DFT results

When RhCo₇ (space group Fm3̄m, No. 225) is calculated with LDA, the ΔHf is 0.06 eV/atom.
When Rb₂LiNF₆ (space group Fm3̄m, No. 225) is calculated with HSE06, the ΔHf is -1.45 eV/atom.